First-principles data

[r2SCAN+rVV10] amorphous HfO2 bearing 6.7 OH groups per square nanometer, C atom (bonded to 2 H and O, and to O of the surface) of intact adsorbed HCHO, surface concentration Γ = 0.84 nm⁻² (remark: one small patch, and a learned potential made the glass; at best metastable, as a reacted form is lower; a bond of the surface opens): bond length C-H = 1.10 Å, bond length C-O = 1.36 Å, bond length C-O (to the surface) = 1.47 Å, height above the adsorbate-free surface's top heavy atom = 1.1 Å